| Crystal | System | Functional | Result |
|---|---|---|---|
| gaseous BF(OH)2⁺ | doublet, cation of: fluorodihydroxyborane | ωB97X-D3(BJ) | B-F distance 1.276 Å; B-O distance (center to ligand) 1.390 Å; smallest F-B-O angle 128 degrees; largest F-B-O angle 131 degrees; O-B-O angle 101 degrees |
| transition state for gas-phase ligand exchange between WOF4 and BH3 to give WH(O)F3 and BH2F | elementary reaction 2 of 2 in the spin-singlet route | ωB97X-D3(BJ) | B-F distance (bond that the reaction forms) 1.35 Å; B-F Mayer bond order (bond that the reaction forms) 1.02 |
| intermediate in the aqueous cleavage of the B-F bond of [B(OH)F2-F]⁻ by water (helped by HF) | 3 further explicit waters, etchant at 1 mol/L, dissociative path; at this point: with the bond broken and nothing in its place | B3LYP-D4/C-PCM | B-F distance (bond to the leaving group) 2.529 Å |
| gaseous BFI⁻ | singlet, anion of: fluoroiodoboron | ωB97X-D3(BJ) | B-F distance 1.299 Å; B-I distance 2.911 Å; F-B-I angle 96 degrees |
| product adduct in the gas-phase ligand-exchange reaction of WF6 with BH3 to give WHF5 and BH2F | singlet state | ωB97X-D3(BJ) | B-F distance (bond that the reaction forms) 1.34 Å; B-F Mayer bond order (bond that the reaction forms) 1.16 |
| gas-phase RuF5···BH3 adduct formed prior to ligand exchange to RuHF4 and BH2F | multiplicity = 4 | ωB97X-D3(BJ) | B-F distance (bond that the reaction forms) 1.40 Å; B-F Mayer bond order (bond that the reaction forms) 0.83 |
| gaseous BF(OH) | name: fluoro(hydroxo)boron | ωB97X-D3(BJ) | B-F distance 1.319 Å; B-O distance 1.348 Å; F-B-O angle 121 degrees |
| gaseous BF3(NMe3) | - | PBE0-D3(BJ) | B-F distance (centre to ligand) 1.374 Å; B-N distance (centre to ligand) 1.667 Å; intrinsic atomic orbital charge on the central B 0.86 e; Bader charge on the central B 2.44 e |
| the transition state of the gas-phase ligand exchange IrF6 + BCl3 → IrClF5 + BCl2F | quartet path, step 1 of 2 | ωB97X-D3(BJ) | B-F distance (bond that the reaction forms) 1.41 Å; B-F Mayer bond order (bond that the reaction forms) 0.86 |
| gaseous BF⁺ | doublet, cation of: boron monofluoride | ωB97X-D3(BJ) | B-F distance 1.218 Å |
| first transition state in the aqueous cleavage of the B-F bond of [B(OH)F2-F]⁻ by water (helped by HF) | 3 further explicit waters, etchant at 1 mol/L, dissociative path; at this point: B-F breaks and H transfer | B3LYP-D4/C-PCM | B-F distance (bond to the leaving group) 2.268 Å; magnitude of the imaginary frequency 81 cm-1 |
| first transition state in the aqueous cleavage of the B-F bond of [B(OH)F2-F]⁻ by acid hydrolysis with H3O⁺ | 3 further explicit waters, etchant at 1 mol/L, dissociative path; at this point: B-F breaks and H transfer | B3LYP-D4/C-PCM | B-F distance (bond to the leaving group) 2.143 Å; magnitude of the imaginary frequency 167 cm-1 |
| gaseous BF3(NCMe) | name: (acetonitrile)trifluoroboron | ωB97X-D3(BJ) | B-F distance (center to ligand) 1.354 Å; B-N distance 1.831 Å; F-B-F angle 116 degrees; F-B-N angle 101 degrees |
| the transition state of the gas-phase ligand exchange BF3 + BCl3 → BClF2 + BCl2F | singlet path, step 2 of 2 | ωB97X-D3(BJ) | B-F distance (bond that the reaction forms) 1.47 Å; B-F Mayer bond order (bond that the reaction forms) 0.78 |
| gaseous BF2Cl | name: chlorodifluoroborane | ωB97X-D3(BJ) | B-F distance (center to ligand) 1.317 Å; B-Cl distance 1.743 Å; Cl-B-F angle 120 degrees; F-B-F angle 119 degrees |
| gaseous BF3(OMe2) | name: (dimethyl ether)trifluoroboron | ωB97X-D3(BJ) | B-F distance (center to ligand) 1.361 Å; B-O distance 1.685 Å; smallest F-B-F angle 115 degrees; largest F-B-F angle 116 degrees; F-B-O angle 103 degrees |